Computed values

| formula | system | method | remark | net Ir atom uptake per ALD cycle at 100 °C [atoms/nm²] |
|---|---|---|---|---|
| thermal ALD of Ir on Ir(111) from Ir(CH2CHCH2)(CO)3, then (CH3)3CNH2 | doses: 10 Pa for 2 s then 100 Pa for 10 s, with 5 s purges | a mean-field microkinetic model on RPBE//rev-vdW-DF2 (worse than guessing on published processes) | this model missed its lab check; the model has no sink for the precursor's carbon, so any that stays limits growth; no growth of Ir, with solid C favoured; that may be false, as this functional puts deposition too far uphill | 0.00 |